We ran AM05 on LiRh2Ge (Fm-3m) and found that its density of states within about 0.2 eV of the Fermi level is 0.253 states/eV per atom and its mean Fermi velocity is 8.486 10⁵ m/s.

When GaAlNAs (P-4m2) (on the lattice of GaAlNP) is calculated with vdW-DF3-opt1, the density of states within about 0.2 eV of the Fermi level is 0.133 states/eV per atom.

When TiV4AlC2 (P-6m2, no. 187) is calculated with r²SCAN, the density of states within about 0.2 eV of the Fermi level is 0.849 states/eV per atom.

When TaRu5Si4 (P4/mmm, no. 123) (+1.5% biaxial strain in the (110) plane) is calculated with r²SCAN, the density of states within about 0.2 eV of the Fermi level is 0.357 states/eV per atom and the mean in-plane stress, positive in tension is 5.132 GPa.

When La3AlO (Pm-3m, no. 221) (on the lattice of La3SnO) is calculated with PBEsol (remark: doubtful), the density of states within about 0.2 eV of the Fermi level is 0.630 states/eV per atom.

We ran PBEsol on Hf3Si2 (P4/mbm, no. 127) (-1% biaxial strain in the (001) plane) and found that its density of states within about 0.2 eV of the Fermi level is 0.703 states/eV per atom, its energy relative to the unstrained cell is 2.607 meV/atom and its mean in-plane stress, positive in tension is -2.598 GPa.

When In4N3As (Pm, no. 6) is calculated with r2SCAN+SOC, the density of states within about 0.2 eV of the Fermi level is 0.084 states/eV per atom.

When Mo2CGe (R3m, no. 160) (on the lattice of V2CGe) is calculated with r2SCAN+SOC, the density of states within about 0.2 eV of the Fermi level is 0.510 states/eV per atom and the mean Fermi velocity is 5.211 10⁵ m/s.

We ran PBEsol on Sr6AgN (C2/m, no. 12) and found that its density of states within about 0.2 eV of the Fermi level is 0.797 states/eV per atom, its shear modulus (Hill average) is 9.80 GPa, its Young's modulus (Hill average) is 25.00 GPa, its Poisson's ratio (Hill average) is 0.275, its longitudinal speed of sound in a polycrystal is 2.997 km/s and its transverse speed of sound in a polycrystal is 1.670 km/s.

When ZrAgGa2 (P4/mmm, no. 123) (at 1.5 GPa) is calculated with WC, the density of states within about 0.2 eV of the Fermi level is 0.361 states/eV per atom and the mean Fermi velocity is 6.252 10⁵ m/s.

We ran AM05+SOC on MoCo2 (Immm, no. 71) (+3% biaxial strain in the (001) plane) and found that its density of states within about 0.2 eV of the Fermi level is 1.446 states/eV per atom, its largest spin moment on one atom is 0.820 μB and its largest orbital moment on one atom, in size is 0.065 μB.

When Ba2CrO4 (I4/mmm) (on the lattice of Ba2MoO4) is calculated with PBEsol+SOC, the density of states within about 0.2 eV of the Fermi level is 0.536 states/eV per atom, the largest spin moment on one atom is 1.864 μB and the largest orbital moment on one atom, in size is 0.044 μB.

We ran PBEsol on VNb2 (Cmmm, no. 65) and found that its density of states within about 0.2 eV of the Fermi level is 1.626 states/eV per atom.

We ran HSEsol on La4Mg3Ga (R-3m) (+3% uniaxial strain along [1-100]) and found that its density of states within about 0.2 eV of the Fermi level is 0.882 states/eV per atom, its energy relative to the unstrained cell is 4.928 meV/atom and its uniaxial stress, positive in tension is 1.743 GPa.

When V4B2SnGe (P-6m2, no. 187) is calculated with HSEsol, the density of states within about 0.2 eV of the Fermi level is 0.465 states/eV per atom.

We ran HSE06 on HfVW2 (Cmmm, no. 65) and found that its density of states within about 0.2 eV of the Fermi level is 0.769 states/eV per atom and its mean Fermi velocity is 4.621 10⁵ m/s.